r2SCAN ΔSCF on r2SCAN+rVV10 geometries predicts that a surface O atom (bonded to H and Al, and to Si of the adsorbate; donating 2 H bonds to O; 0.3 Å above the adsorbate-free surface's top heavy atom) beside intact adsorbed SiH2Cl2 on hydroxylated (0001) surface of α-Al2O3 with a bridging OH density of 15.3 nm⁻² (coverage 0.73 per nm²) (remark: its lab check passed, but had no case like this; a bond of the surface opens) has an EB(O 1s) (adsorbate-free surface E_vac = 0, calibrated to one experimental line) of 537.06 eV, a XPS chemical shift of O 1s from the substrate component of 2.82 eV, an O 1s initial-state shift vs. the substrate line of 2.42 eV and a relaxation contribution to the O 1s chemical shift with respect to the substrate peak of 0.40 eV.